Within DFT (PBEsol), LaPdSi3 in I4mm is found to have a logarithmic mean energy of the phonons that couple of 19.5 meV, a London penetration depth without defects of 51 nm, a coherence length without defects of 2040 nm and a product of λ and the phonons' mean square energy of 256 meV².
hexagonal B2Nb was studied in DFT (PBEsol), where its logarithmic mean energy of the phonons that couple equals 33.0 meV, its London penetration depth without defects equals 30 nm, its coherence length without defects equals 80 nm, its spread of the superconducting gap over the Fermi surface equals 50 % and its product of λ and the phonons' mean square energy equals 1462 meV².
Within DFT (PBEsol), AsLiScSi in P4/nmm is found to have a logarithmic mean energy of the phonons that couple of 21.9 meV, a London penetration depth without defects of 60 nm, a coherence length without defects of 70 nm, a spread of the superconducting gap over the Fermi surface of 35 % and a product of λ and the phonons' mean square energy of 452 meV².
Within DFT (PBEsol), Os2Th in Fd-3m is found to have a logarithmic mean energy of the phonons that couple of 9.7 meV, a London penetration depth without defects of 91 nm, a coherence length without defects of 46 nm, a spread of the superconducting gap over the Fermi surface of 54 % and a product of λ and the phonons' mean square energy of 113 meV².
PtTe in R-3m was studied in DFT (PBEsol), where its logarithmic mean energy of the phonons that couple equals 9.2 meV, its London penetration depth without defects equals 38 nm, its coherence length without defects equals 2085 nm and its product of λ and the phonons' mean square energy equals 69 meV².
Within DFT (r2SCAN), Ti5AlC3H in P3m1 is found to have a logarithmic mean energy of the phonons that couple of 38.2 meV, a London penetration depth without defects in r2SCAN of 72 nm, a coherence length without defects in r2SCAN of 526 nm and a product of λ and the phonons' mean square energy in r2SCAN of 1065 meV².
Heusler Cu2InSc in Fm-3m was studied in DFT (PBEsol), where its logarithmic mean energy of the phonons that couple equals 13.5 meV and its product of λ and the phonons' mean square energy equals 83 meV².
Within DFT (PBEsol), LuSbTe in P4/nmm is found to have a logarithmic mean energy of the phonons that couple of 10.7 meV and a product of λ and the phonons' mean square energy of 54 meV².
AgGa in R-3m was studied in DFT (PBEsol), where its logarithmic mean energy of the phonons that couple equals 9.0 meV, its London penetration depth without defects equals 27 nm, its coherence length without defects equals 445 nm, its spread of the superconducting gap over the Fermi surface equals 58 % and its product of λ and the phonons' mean square energy equals 93 meV².
AuLa in Cmcm was studied in DFT (PBEsol), where its logarithmic mean energy of the phonons that couple equals 7.6 meV and its product of λ and the phonons' mean square energy equals 32 meV².
CaSr3 in Pm-3m was studied in DFT (PBEsol), where its logarithmic mean energy of the phonons that couple equals 7.1 meV and its product of λ and the phonons' mean square energy equals 13 meV².
Within DFT (PBEsol), Heusler InLuPd2 is found to have a logarithmic mean energy of the phonons that couple of 8.0 meV, a London penetration depth without defects of 39 nm, a coherence length without defects of 2067 nm and a product of λ and the phonons' mean square energy of 48 meV².
YIr2Si2 in I4/mmm was studied in DFT (r2SCAN), where its logarithmic mean energy of the phonons that couple equals 21.1 meV and its product of λ and the phonons' mean square energy in r2SCAN equals 302 meV².
Within DFT (PBEsol), KTl2 in Imma is found to have a logarithmic mean energy of the phonons that couple of 4.6 meV, a London penetration depth without defects of 88 nm, a coherence length without defects of 92 nm, a spread of the superconducting gap over the Fermi surface of 23 % and a product of λ and the phonons' mean square energy of 39 meV².
ScSe in P63/mmc was studied in DFT (PBEsol), where its logarithmic mean energy of the phonons that couple equals 18.1 meV and its product of λ and the phonons' mean square energy equals 151 meV².
Within DFT (PBEsol), Ag4AlO2 in R-3m is found to have a logarithmic mean energy of the phonons that couple of 15.4 meV and a product of λ and the phonons' mean square energy of 73 meV².
Within DFT (PBEsol), Nb4ZnZr3 in P4/mmm is found to have a logarithmic mean energy of the phonons that couple of 14.7 meV, a London penetration depth without defects of 57 nm, a coherence length without defects of 30 nm, a spread of the superconducting gap over the Fermi surface of 39 % and a product of λ and the phonons' mean square energy of 266 meV².
NaTl-type LiZn in Fd-3m was studied in DFT (PBEsol), where its logarithmic mean energy of the phonons that couple equals 17.0 meV, its London penetration depth without defects equals 30 nm, its coherence length without defects equals 2479 nm and its product of λ and the phonons' mean square energy equals 254 meV².
vulcanite CuTe in Pmmn was studied in DFT (PBEsol), where its logarithmic mean energy of the phonons that couple equals 6.7 meV, its London penetration depth without defects equals 46 nm, its coherence length without defects equals 1151 nm, its spread of the superconducting gap over the Fermi surface equals 232 % and its product of λ and the phonons' mean square energy equals 45 meV².
Within DFT (PBEsol), Mo3Re in R-3m is found to have a logarithmic mean energy of the phonons that couple of 18.6 meV, a London penetration depth without defects of 35 nm, a coherence length without defects of 33 nm, a spread of the superconducting gap over the Fermi surface of 37 % and a product of λ and the phonons' mean square energy of 397 meV².
Within DFT (PBEsol), CHf2N in R-3m is found to have a logarithmic mean energy of the phonons that couple of 33.4 meV, a London penetration depth without defects of 34 nm, a coherence length without defects of 1114 nm and a product of λ and the phonons' mean square energy of 964 meV².
Li2RhSn in F-43m was studied in DFT (PBEsol), where its logarithmic mean energy of the phonons that couple equals 13.1 meV, its London penetration depth without defects equals 35 nm, its coherence length without defects equals 5883 nm, its product of λ and the phonons' mean square energy equals 167 meV² and its thermodynamic critical field at 0 K equals 1 mT.
Within DFT (PBEsol), C2SiTi3 MAX phase is found to have a logarithmic mean energy of the phonons that couple of 33.6 meV and a product of λ and the phonons' mean square energy of 550 meV².
Li6SbSi in P4/mmm was studied in DFT (PBEsol), where its logarithmic mean energy of the phonons that couple equals 22.9 meV and its product of λ and the phonons' mean square energy equals 321 meV².
AlLi2Zn in F-43m was studied in DFT (r2SCAN), where its logarithmic mean energy of the phonons that couple equals 23.2 meV and its product of λ and the phonons' mean square energy in r2SCAN equals 276 meV².
Within DFT (PBEsol), rock-salt AsSn is found to have a logarithmic mean energy of the phonons that couple of 13.8 meV, a London penetration depth without defects of 27 nm, a coherence length without defects of 1931 nm, a product of λ and the phonons' mean square energy of 104 meV² and a thermodynamic critical field at 0 K of 5 mT.
Within DFT (PBEsol), BaCu2Ga in P63/mmc is found to have a logarithmic mean energy of the phonons that couple of 7.9 meV, a London penetration depth without defects of 51 nm, a coherence length without defects of 346 nm, a spread of the superconducting gap over the Fermi surface of 69 % and a product of λ and the phonons' mean square energy of 65 meV².
Within DFT (PBEsol), LiScSi in P4/nmm is found to have a logarithmic mean energy of the phonons that couple of 22.8 meV and a product of λ and the phonons' mean square energy of 134 meV².
Within DFT (PBEsol), Ni2ScSi2 in I4/mmm is found to have a logarithmic mean energy of the phonons that couple of 22.0 meV and a product of λ and the phonons' mean square energy of 265 meV².
CrB-type YSi in Cmcm was studied in DFT (PBEsol), where its logarithmic mean energy of the phonons that couple equals 22.4 meV and its product of λ and the phonons' mean square energy equals 168 meV².
Lu2Hf2TaAg3 in P4/mmm was studied in DFT (PBEsol), where its logarithmic mean energy of the phonons that couple equals 7.8 meV, its London penetration depth without defects equals 60 nm, its coherence length without defects equals 190 nm, its spread of the superconducting gap over the Fermi surface equals 84 % and its product of λ and the phonons' mean square energy equals 72 meV².
Within DFT (PBEsol), TlPb3Se4 in Pm-3m is found to have a logarithmic mean energy of the phonons that couple of 5.7 meV, a London penetration depth without defects of 139 nm, a coherence length without defects of 28 nm, a spread of the superconducting gap over the Fermi surface of 111 % and a product of λ and the phonons' mean square energy of 69 meV².